First-principles data

compound & space group & system & experiment & method & remark & result \\
\hline
Ti$_{2}$CN & #123 & (110) slab, 4.2 Å film & - & GGA-PBE & - & density of states within about 0.2 eV of the Fermi energy 0.378 states/eV per atom \\
ordered Mg$_{0.5}$Cd$_{0.5}$Se$_{0.5}$S$_{0.5}$ & #8 & - & - & GGA-PBEsol & - & average electron effective mass 0.15 m_e \\
ordered InP$_{0.4}$As$_{0.2}$Sb$_{0.4}$ & #1 & neutral Sb vacancy (site 1 of 2), 30-atom cell, from the pure elements & - & MACE-MPA-0 (machine-learned potential) & - & energy of formation 1.62 eV \\
ScSbSe$_{2}$Te & #160 & atomically thin sheet, 3 layers & - & HSEsol & doubtful & E$_{vac}$ − E$_{F}$ 6.47 eV \\
GaFeO$_{3}$ & #155 & Si at the Ga position, 1 in 8 & - & GGA-PBE & not the ground state & a-axis lattice constant 5.071 angstrom; unit-cell parameter c 13.61 angstrom; mean dopant–neighbour distance over the 6 closest atoms 1.840 angstrom; change in cell volume per atom -2.459 % \\
zinc-blende CdSe & #216 & (110) slab, 11.0 Å film & CdSe (hexagonal, P63mc): electron affinity 4.95 eV & GGA-PBEsol & - & CBM depth below vacuum 4.47 eV \\
Sc2Au2SnGe & P-4m2 & Mn substituting for Sc (site 2 of 2), 1 in 8 & - & GGA-PBEsol & doubtful: the moment doesn't fit the electron count, so bands are partly filled on this k-mesh & total magnetic moment per cell 4.222 Bohr magnetons; maximum local spin moment 4.001 Bohr magnetons \\
SiGe$_{2}$N$_{4}$ & #74 & - & - & HSE06@PBE & - & computed E$_{g}$ 3.45 eV \\
wurtzite BP & - & (11$\bar{2}$0) slab, 11.2 Å film & - & LAK & - & ionization potential 5.70 eV \\
ordered Ti$_{2}$Ga$_{0.5}$Al$_{0.5}$C & #187 & neutral Ga vacancy, 32-atom cell & - & GGA-PBEsol & - & density of states within about 0.4 eV of the Fermi energy 0.479 states/eV per atom \\
ordered Cd$_{0.5}$Hg$_{0.5}$S$_{0.5}$Te$_{0.5}$ & #156 & neutral Cd-on-Te antisite defect, under +0.8% of biaxial strain in the (0001) plane (on the ordered crystal's own axes), 36-atom cell, from the pure elements & - & PET-OMat-S (machine-learned potential) & - & energy of formation 1.61 eV \\
ordered Ga$_{0.5}$Al$_{1.5}$BN$_{3}$ & #8 & neutral Al vacancy (site 2 of 3), 36-atom cell, from the pure elements & - & DFT-LDA & doubtful: it includes the strain energy of another functional's geometry & energy of formation 8.38 eV \\
ZrSnSe$_{4}$ & #10 & - & - & PBE+D3(BJ) & - & a-axis lattice constant 5.980 angstrom; unit-cell parameter b 3.770 angstrom; unit-cell parameter c 6.711 angstrom; mass density 5.776 g/cm3; average nearest-neighbour interatomic distance 2.698 angstrom; cell angle beta (conventional cell) 92.16 degrees \\
PdSbSe & #198 & - & - & GGA-PBE & doubtful: it includes the strain energy of another functional's geometry & E$_{f}$ -0.33 eV atom⁻¹ \\
Fe2P-type Pt$_{2}$Ge & - & - & - & GGA-PBE & - & density of states within about 0.4 eV of the Fermi energy 0.232 states/eV per atom \\
MgTiO$_{3}$ & #12 & (001) slab, 11.8 Å film & bulk MgTiO3 (R-3): band gap 3.7 eV (298 K) & GGA-PBE & - & computed E$_{g}$ 2.42 eV \\